PBEsol predicts that an ultrathin sheet of In₂Ga₂SSe₃ has a mean electron effective mass of 0.20 electron masses.